Simulation summary

- HfNiRhCu (Pmmm, orthorhombic): r²SCAN elastic constant (C44) 113 GPa, elastic constant (C55) 115 GPa, elastic constant (C66) 85.6 GPa